First-principles data

Q: What does r²SCAN give for argon at an interstitial site (Ar_i) in Rh1 Si1 (No. 62) (Ar takes a site of Si and pushes that atom out, under 1 bar of Ar, if no compound forms) (remark: not checked against measurements; the small cell strains the interstitial, raising its energy)?
A: The log10 of the argon solubility (atoms per host atom) at 100 °C is -131.8, the log10 of the argon solubility (atoms per host atom) at 400 °C is -76.2 and the log10 of the argon solubility (atoms per host atom) at 800 °C is -50.4.

Task: estimate the RPBE on rescaled r2SCAN geometries result for Ar at a vacancy trap site in Al (No. 225) (vacancies in equilibrium, under 1 bar of Ar, if no compound forms) (remark: not checked against measurements).
Answer: log10 of the argon solubility (atoms per host atom) at 100 °C -76.6, log10 of the argon solubility (atoms per host atom) at 400 °C -45.3 and log10 of the argon solubility (atoms per host atom) at 800 °C -30.8